formula  symmetry  functional  result
(C4H6O2N2)(C2H2O4)·2H2O  P-1  r2SCAN+rVV10  elastic modulus c45 0.7 GPa; elastic modulus c46 -1.3 GPa; elastic modulus c56 -4.2 GPa
Ag5AlF8  I-4  HSE06  calculated direct gap Eg^dir 2.36 eV; calculated band gap in the presence of spin-orbit coupling 2.21 eV
Ti8C4ON3  R-3m  r²SCAN  imaginary part of the dielectric constant due to interband transitions at 3 eV 9.3; imaginary part of the dielectric constant due to interband transitions at 5 eV 9.3
Ba7Al13  P-3m1  r²SCAN  imaginary part of the dielectric constant due to interband transitions at 3 eV 14; imaginary part of the dielectric constant due to interband transitions at 5 eV 4.4